Simulation summary

r2SCAN+rVV10 run on Pb3SnSe4 in Pm-3m finished: G = 31 GPa, Young's modulus of elasticity = 78 GPa
r2SCAN run on Ba3In(BO3)3 in R-3 finished: G = 41 GPa, Young's modulus of elasticity = 106 GPa
r2SCAN+rVV10 run on Hg7Cd24AuTe32 in P-43m finished: G = 11 GPa, Young's modulus of elasticity = 30 GPa
PBEsol run on Zr4CN in Imma finished: G = 49 GPa, Young's modulus of elasticity = 132 GPa
r2SCAN run on Sr5Ga6O14 in Cmc21 finished: G = 25 GPa, Young's modulus of elasticity = 68 GPa
r2SCAN+rVV10 run on Li2B2Se5 in Cmcm finished: G = 9 GPa, Young's modulus of elasticity = 23 GPa
r2SCAN+rVV10 run on Cd5Te4S in R3m finished: G = 14 GPa, Young's modulus of elasticity = 37 GPa
r2SCAN run on BaPdAl4 in Pmma finished: G = 37 GPa, Young's modulus of elasticity = 91 GPa
r2SCAN run on Rh2AuSn4 in C2/m finished: G = 40 GPa, Young's modulus of elasticity = 107 GPa
r2SCAN+rVV10 run on Y6Co2In in Immm finished: G = 31 GPa, Young's modulus of elasticity = 79 GPa
r2SCAN run on Ti3Zn in P63/mmc finished: G = 56 GPa, Young's modulus of elasticity = 142 GPa
r2SCAN run on ZnGaPS in R3m finished: G = 47 GPa, Young's modulus of elasticity = 118 GPa